## O vacancy near the interface of SiO₂ on polar 4H-SiC surfaces, 0.9 Å into the amorphous SiO2 from interface 1, the Si face, (0001), of 4H-SiC against SiO2, total charge 0, reaction: Si-Si + H2 → Si-H + H-Si
r2SCAN meta-GGA results
remark: one path at one site in one model; may include a change elsewhere in the stack; not checked against measurements
forward barrier: 1.46 eV
reverse barrier: 2.33 eV
reaction energy (final less initial state): -0.87 eV